Calculated properties

When interstitial Cu inside the layer in free-standing monolayer InSe is calculated with rev-vdW-DF2 (remark: depends on the cell's size; the same atoms are lower as another defect; its spin or shape changed in this method; such values missed their lab check), the acceptor level (0/-) above Ev is 1.90 eV, the acceptor level (0/-) below Ec is -0.44 eV and the defect level ε(0/-1) with respect to the vacuum level is -4.26 eV.

We ran r2SCAN on a substitutional Al dopant next to a substitutional In dopant in Si (minimum-energy configuration at every charge state) and found that its acceptor level (0/-) above Ev is 0.40 eV, its d(ET − EV)/dp, 0/-1 level is -3 meV/GPa and its pressure coefficient of the depth of the (0/-1) charge transition level below the conduction band edge is -15 meV/GPa.

We ran r2SCAN on F at the C position next to N at the C position in 4H-SiC (#186) (minimum-energy configuration at every charge state) (remark: not checked against measurements) and found that its acceptor level (0/-) above Ev is 2.58 eV, its d(ET − EV)/dp, 0/-1 level is 4 meV/GPa and its pressure coefficient of the depth of the (0/-1) charge transition level below the conduction band edge is -2 meV/GPa.

We ran HSE06 on Ru at the Ga position in GaSb (remark: an unsure finite-size correction; spin-orbit coupling matters here, and is left out; less sure for a partly filled d or f shell; not converged with the cell's size) and found that its acceptor level (0/-) above Ev is 0.76 eV and its acceptor level (0/-) below Ec is 0.12 eV.

When a Ta interstitial defect in rhombohedral YOF (#166) is calculated with G₀W₀@r2SCAN + r2SCAN relaxation energies (remark: a lower state may be missing; spin-orbit coupling matters here, and is left out; less sure for a partly filled d or f shell; the host's gap may be too narrow; not converged with the cell's size; not checked against measurements), the double donor level (2+/+) above Ev is 4.41 eV.

We ran r2SCAN with HSE06 band edges + a polaron self-interaction correction on Cl at the N position in ScAl7N8 (#8) (ordered-alloy cell, site 2a, Al coordination number 4, mean interatomic distance to these Al atoms 1.94 Å) (remark: a charge may not be stable; the host's gap may be too narrow) and found that its double donor level (2+/+) above Ev is 4.60 eV and its double donor level (2+/+) below Ec is 0.75 eV.

We ran HSE06 on vanadium (V, which isn't a vacancy) on Si's site in alpha-Si3N4 (P31c) (on the 6c site with 4 N neighbours at a mean 1.74 Å) (remark: less sure for a partly filled d or f shell; the host's gap may be too narrow; this method missed its lab check) and found that its donor level (+/0) above Ev is 1.34 eV, its donor level (+/0) below Ec is 4.79 eV, its acceptor level (0/-) above Ev is 2.73 eV and its acceptor level (0/-) below Ec is 3.40 eV.

When a Mg interstitial defect in ZnTe is calculated with r2SCAN+rVV10 with HSE06 band edges (remark: a lower state may be missing; the guest may have taken a host atom's site; spin-orbit coupling matters here, and is left out), the transition level (2+/0) above Ev is 1.27 eV and the transition level (2+/0) below Ec is 1.06 eV.

We ran HSE06 on Co at the Ga position in GaP (minimum-energy configuration at every charge state) (remark: not checked against measurements) and found that its acceptor level (0/-) above Ev is 0.11 eV, its d(ET − EV)/dp, 0/-1 level is 4 meV/GPa and its pressure coefficient of the depth of the (0/-1) charge transition level below the conduction band edge is -24 meV/GPa. Measurements on GaP (F-43m) find a defect level above the valence band of 0.41 eV (for Co, deep acceptor).

When interstitial Mo in monoclinic ZrO2 (P21/c) is calculated with DD-RSH-CAM (remark: a lower state may be missing; less sure for a partly filled d or f shell; an unsure finite-size correction; this method missed its lab check), the transition level (6+/5+) above Ev is 1.07 eV and the transition level (6+/5+) below Ec is 5.22 eV.

We ran r2SCAN on an Al vacancy in theta-Al2O3 (#12) (minimum-energy configuration at every charge state) (remark: a doubtful state; not checked against measurements) and found that its triple acceptor level (2-/3-) above Ev is 1.69 eV, its d(ET − EV)/dp, -2/-3 level is 7 meV/GPa and its pressure coefficient of the depth of the (-2/-3) charge transition level below the conduction band edge is 38 meV/GPa.

We ran r2SCAN+rVV10 + SOC on O_Se in free-standing monolayer penta-PdSe2 (remark: such values missed their lab check) and found that its acceptor level (0/-) above Ev is 1.82 eV, its acceptor level (0/-) below Ec is -0.21 eV and its defect level ε(0/-1) with respect to the vacuum level is -3.79 eV.

We ran G₀W₀@r2SCAN + r2SCAN relaxation energies on interstitial Pd in B-Ta2O5 (C2/c) (remark: a lower state may be missing; less sure for a partly filled d or f shell; a charge may not be stable; the host's gap is unsure; not converged with the cell's size; not checked against measurements) and found that its donor level (+/0) above Ev is 2.85 eV.

When a Hf vacancy in ferroelectric orthorhombic HfO2 (total spin moment of 0 μB in the 0 charge state and 1 μB in the -1 charge state) is calculated with DD-r2SCAN (remark: the same atoms are lower as another defect), the acceptor level (0/-) above Ev is 1.82 eV and the acceptor level (0/-) below Ec is 5.05 eV.

We ran HSE06 on N on Te's site beside a vacancy of Te in the same plane in free-standing monolayer 2H-MoTe2 (remark: the defect holds the carrier little better than the perfect sheet does; such values missed their lab check) and found that its double acceptor level (-/2-) above Ev is 1.69 eV, its double acceptor level (-/2-) below Ec is -0.12 eV and its defect level ε(-1/-2) with respect to the vacuum level is -3.52 eV.

When As at the O position in corundum-type Ga2O3 is calculated with r2SCAN with HSE06 band edges (remark: the host's gap may be too narrow; this method missed its lab check), the transition level (+/-) above Ev is 3.37 eV and the transition level (+/-) below Ec is 1.27 eV.

When a vacancy of O next to a vacancy of O in MgO (Fm-3m) (in its lowest form at each charge) is calculated with r2SCAN (remark: the pair may not be bound; a doubtful electronic state; not checked against measurements), the double donor level (2+/+) above Ev is 2.59 eV, the d(ET − EV)/dp, +2/+1 level is -15 meV/GPa and the pressure coefficient of the depth of the (+2/+1) charge transition level below the conduction band edge is 76 meV/GPa.

We ran DD-RSH-CAM on Ru at the Y position in bixbyite Y2O3 (Wyckoff 8a site, 6-fold coordinated by O, mean neighbour distance 2.28 Å) (remark: less sure for a partly filled d or f shell; a charge may not be stable; the carriers may be the host's own; the host's gap may be too wide) and found that its transition level (3-/4-) above Ev is 6.95 eV and its transition level (3-/4-) below Ec is 0.14 eV.

When interstitial vanadium (V, which isn't a vacancy) in diamond-cubic Ge (Fd-3m) (net spin 3 μB at charge +2 and 4 μB at charge +1) is calculated with HSE06, the double donor level (2+/+) above Ev is 0.31 eV and the double donor level (2+/+) below Ec is 0.48 eV.

We ran DD-RSH-CAM on Co at the Al position in CuAu-I GaAlAs2 (atomically ordered alloy) (remark: may be too deep; less sure for a partly filled d or f shell; this method missed its lab check) and found that its acceptor level (0/-) above Ev is 0.27 eV and its acceptor level (0/-) below Ec is 1.77 eV.

When a H interstitial defect next to a H interstitial defect in ZrSiO4 (#141) (minimum-energy configuration at every charge state) is calculated with HSE06 (remark: the pair may not be bound; not checked against measurements), the transition level (2+/0) above Ev is 3.87 eV, the d(ET − EV)/dp, +2/0 level is -1 meV/GPa and the pressure coefficient of the depth of the (+2/0) charge transition level below the conduction band edge is 29 meV/GPa.

When Ta_W with an adjacent Se vacancy in freestanding single-layer 2H-WSe2 is calculated with HSE06 (remark: such values missed their lab check), the acceptor level (0/-) above Ev is 0.55 eV, the acceptor level (0/-) below Ec is 1.52 eV and the defect level ε(0/-1) with respect to the vacuum level is -4.92 eV.

When a substitutional As dopant next to a H interstitial defect in C (#227) (minimum-energy configuration at every charge state) is calculated with r2SCAN (remark: the pair may not be bound), the donor level (+/0) above Ev is 2.07 eV, the d(ET − EV)/dp, +1/0 level is -11 meV/GPa and the pressure coefficient of the depth of the (+1/0) charge transition level below the conduction band edge is 17 meV/GPa.

When a W interstitial defect in sinoite (Si2ON2) is calculated with DD-RSH-CAM (remark: a lower state may be missing; spin-orbit coupling matters here, and is left out; less sure for a partly filled d or f shell; the host's gap may be too wide; this method missed its lab check), the acceptor level (0/-) above Ev is 5.27 eV, the acceptor level (0/-) below Ec is 2.83 eV, the transition level (-/3-) above Ev is 6.73 eV and the transition level (-/3-) below Ec is 1.38 eV.

When an As-on-Ga antisite in GaAs (minimum-energy configuration at every charge state) is calculated with HSE06, the donor level (+/0) above Ev is 0.81 eV, the d(ET − EV)/dp, +1/0 level is 17 meV/GPa and the pressure coefficient of the depth of the (+1/0) charge transition level below the conduction band edge is 100 meV/GPa.

We ran HSE06 on Pt substituting for Se in free-standing monolayer 1T-PtSe2 (remark: such values missed their lab check) and found that its acceptor level (0/-) above Ev is 2.20 eV, its acceptor level (0/-) below Ec is -0.22 eV and its defect level ε(0/-1) with respect to the vacuum level is -3.93 eV.

When Sr at the Al position in AlN (minimum-energy configuration at every charge state) is calculated with DD-r2SCAN (remark: not checked against measurements), the acceptor level (0/-) above Ev is 1.86 eV, the d(ET − EV)/dp, 0/-1 level is 4 meV/GPa and the pressure coefficient of the depth of the (0/-1) charge transition level below the conduction band edge is 39 meV/GPa.

We ran DD-RSH-CAM on a Ti interstitial defect in α-SnO (remark: an unsure finite-size correction; a lower state may be missing; less sure for a partly filled d or f shell; the host's gap may be too wide; this method missed its lab check) and found that its double donor level (2+/+) above Ev is 0.33 eV and its double donor level (2+/+) below Ec is 0.17 eV.

We ran dielectric-dependent range-separated hybrid r2SCAN on single Si vacancy in a freestanding WSi2N4 monolayer (remark: a shallow level, mostly set by the cell's size; depends on the cell's size; such values missed their lab check) and found that its acceptor level (0/-) above Ev is 0.54 eV, its acceptor level (0/-) below Ec is 2.72 eV and its defect level ε(0/-1) with respect to the vacuum level is -5.25 eV.

When Sn_Mo defect in a free-standing 2H-MoSe2 monolayer is calculated with dielectric-dependent range-separated hybrid r2SCAN (remark: such values missed their lab check), the double acceptor level (-/2-) above Ev is 2.11 eV, the double acceptor level (-/2-) below Ec is 0.32 eV and the defect level ε(-1/-2) with respect to the vacuum level is -3.87 eV.

We ran HSE06 on As substituting for Se in free-standing monolayer 1T-ZrSe2 (remark: depends on the cell's size; such values missed their lab check) and found that its double donor level (2+/+) above Ev is -0.14 eV, its double donor level (2+/+) below Ec is 1.35 eV and its defect level ε(+2/+1) with respect to the vacuum level is -6.32 eV.

We ran r2SCAN+rVV10 + SOC on Sn_Ge in free-standing puckered monolayer GeSe (remark: an unsure charge correction; such values missed their lab check) and found that its transition level (0/2-) above Ev is 2.04 eV, its transition level (0/2-) below Ec is -0.48 eV and its defect level ε(0/-2) with respect to the vacuum level is -2.93 eV.